crystal  system  method  remark  result
Cr at the Cu(111)‖3C-SiC(111) coincidence interface, SiC being Si-terminated  substituting for Cu 1.0 Å from the interface plane, one solute atom per 0.72 nm², matched at 13:9 surface cells, rotated by 13.9°, SiC strained by -1.4% and -1.4%  r²SCAN  not checked against measurements; an idealized interface, with no sites tried inside the SiC  ΔE$_{seg}$ (bulk Cu substitutional reference, negative = exothermic segregation) -0.51 eV
Se segregated to the coincidence interface between Cu(111) and Ru(0001)  substituting for Cu 3.2 Å from the interface plane, one solute atom per 0.72 nm², matched at 13:12 surface cells, rotated by 16.1°, Ru strained by -2.7% and -2.7%  r²SCAN  not checked against measurements; an idealized interface, with no sites tried inside the Ru  ΔE$_{seg}$ (bulk Cu substitutional reference, negative = exothermic segregation) -0.06 eV
F impurity in the Σ17 (410)/[001] symmetrical tilt grain boundary of fcc Cu  one solute atom per 0.79 nm²  r²SCAN  this method missed its lab check  E$_{seg}$ at the most favorable segregation site, relative to a substitutional site in bulk Cu (negative if bound) -1.17 eV
Sn segregated to the coincidence interface between Cu(111) and W(110)  one solute atom per 1.11 nm², matched at 10:8 surface cells, rotated by 5.3°, W strained by -0.3% and -2.3%  PBEsol  not checked against measurements; an idealized interface, with no sites tried inside the W  E$_{seg}$ at the most favorable segregation site, relative to a substitutional site in bulk Cu (negative if bound) -0.18 eV
Bi at the Cu(111)/Ta-terminated rock-salt TaN(111) coincidence interface  substituting on the most compressed Cu site, one solute atom per 0.72 nm², matched at 13:9 surface cells, rotated by 13.9°, TaN strained by -2.3% and -2.3%  r²SCAN  not checked against measurements; an idealized interface, with no sites tried inside the TaN; the partner has distorted  ΔE$_{seg}$ (bulk Cu substitutional reference, negative = exothermic segregation) 0.79 eV
interfacial Sc in the Cu(111)/Al$_{2}$O$_{3}$(0001) coincidence interface (alpha polymorph of Al$_{2}$O$_{3}$, Al-terminated)  one solute atom per 0.72 nm², matched at 13:4 surface cells, rotated by 13.9°, Al2O3 strained by -4.2% and -4.2%  RPBE  not checked against measurements; an idealized interface, with no sites tried inside the Al2O3; the cell's two interfaces act on each other across the thin layer  E$_{seg}$ at the most favorable segregation site, relative to a substitutional site in bulk Cu (negative if bound) -2.67 eV
Ni at the coincidence interface of Cu(111) with two sheets of graphene  substituting on the most compressed Cu site, one solute atom per 0.66 nm², matched at 12:13 surface cells, rotated by 16.1°, graphene strained by -1.5% and -1.5%  r²SCAN+rVV10  not checked against measurements; an idealized interface, with no sites tried inside the graphene  ΔE$_{seg}$ (bulk Cu substitutional reference, negative = exothermic segregation) 0.02 eV